Simulation summary

Within optB86b-vdW, an antiparallel bilayer of CdI2-type ZnCl2 on GaS in AbbA CbA stacking (anion positions in capital letters, lowest plane first, strained to remove the lattice mismatch) (remark: not checked against measurements) is found to have a valence band edge E_v relative to the vacuum above the top surface of -6.326 eV and a conduction band minimum relative to the top vacuum level of -3.836 eV.

Within rev-vdW-DF2, a 4-layer stack of WSi2N4 in AbBcBbA CaAbAaC AbBcBbA BcCaCcB stacking (registry given bottom first, anions in caps) (remark: not checked against measurements) is found to have a valence band edge E_v relative to the vacuum above the top surface of -5.044 eV and a conduction band minimum relative to the top vacuum level of -3.276 eV.

Within HSE06 on r2SCAN+rVV10 geometries, a bilayer of GaSe-type Ga2SSe (Se-Ga-Ga-S from the bottom) on HfS2 in AbC BaaB stacking (anion positions in capital letters, lowest plane first, strained to remove the lattice mismatch) (remark: not checked against measurements) is found to have a VBM relative to the vacuum level above (at 0.21 of the way from Γ to K) of -6.610 eV, a layer-resolved VBM weight (layer 1, numbered bottom to top) of 8 %, a layer-resolved VBM weight (layer 2, numbered bottom to top) of 92 %, a CBM energy at the M point referenced to the top-surface vacuum level of -5.155 eV, a CBM weight on layer 1 from the bottom of 100 % and a CBM weight on layer 2 from the bottom of 0.00 %.

Within HSE06 on r2SCAN+rVV10 geometries, a bilayer of MoSiGeN4 (N-Si-N-Mo-N-Ge-N from the bottom) on MoSiGeN4 (N-Ge-N-Mo-N-Si-N from the bottom) in AbBcBbA BcCaCcB stacking (registry given bottom first, anions in caps) (remark: not checked against measurements) is found to have a VB edge position at Γ relative to E_vac on the upper side of -6.018 eV, a layer-resolved VBM weight (layer 1, numbered bottom to top) of 96 %, a layer-resolved VBM weight (layer 2, numbered bottom to top) of 4 %, a conduction band edge at K with respect to the vacuum level above the slab of -4.296 eV, a CBM weight on layer 1 from the bottom of 0.00 % and a CBM weight on layer 2 from the bottom of 100 %.

a bilayer of H-WSeTe (Se-W-Te from the bottom) in AbA BaB stacking (sites lettered from the bottom, anions in capitals) was studied in HSE06 on r2SCAN+rVV10 geometries (remark: not checked against measurements), where its E_VBM(K) − E_vac (top side) equals -4.219 eV, its layer-resolved VBM weight (layer 1, numbered bottom to top) equals 99 %, its layer-resolved VBM weight (layer 2, numbered bottom to top) equals 1 %, its conduction band edge at K with respect to the vacuum level above the slab equals -3.105 eV, its CBM weight on layer 1 from the bottom equals 0.00 % and its CBM weight on layer 2 from the bottom equals 100 %.

Within r2SCAN+rVV10, antiparallel bilayer CdCl2 with AbC AcB stacking (registry given bottom first, anions in caps) (remark: not checked against measurements) is found to have a VB edge position at Γ relative to E_vac on the upper side of -8.333 eV, a layer-resolved VBM weight (layer 1, numbered bottom to top) of 39 %, a layer-resolved VBM weight (layer 2, numbered bottom to top) of 61 %, a CBM energy at the Γ point referenced to the top-surface vacuum level of -3.885 eV, a CBM weight on layer 1 from the bottom of 52 % and a CBM weight on layer 2 from the bottom of 48 %.

Within r2SCAN+rVV10, single-layer GaInS2Se with the α-In2Se3 structure, layer sequence S–Ga–Se–In–S from the bottom (reversed form, fourfold metal above, in the cell of the polar form with fourfold metal below) (remark: not checked against measurements) is found to have a VB maximum at 0.25 of the Γ-to-M segment (upper vacuum level set to zero) of -5.570 eV and a CBM energy at the Γ point referenced to the top-surface vacuum level of -4.171 eV.

a bilayer of boron phosphide on WSSe (Se-W-S from the bottom) in AbA Ba stacking (sites lettered from the bottom, anions in capitals, strained to a common lattice) was studied in optB86b-vdW (remark: not checked against measurements), where its valence band edge E_v relative to the vacuum above the top surface equals -5.325 eV and its conduction band minimum relative to the top vacuum level equals -4.347 eV.

Within r2SCAN+rVV10, an SnS-type monolayer of Pb2STe (Pb and S above, Pb and Te below) (relaxed from a polar start) (remark: not checked against measurements; another form is lower than the polar one) is found to have a valence band maximum relative to the vacuum above (at X) of -4.268 eV and a conduction band minimum relative to the vacuum above (at 0.11 of the way from X to S) of -2.974 eV.

Within optB86b-vdW, 6-layer MoS2 stacked AbA BcB CaC BcB AbA BcB from bottom to top (registry given bottom first, anions in caps) (remark: not checked against measurements) is found to have a valence band edge E_v relative to the vacuum above the top surface of -5.471 eV and a conduction band minimum relative to the top vacuum level of -4.529 eV.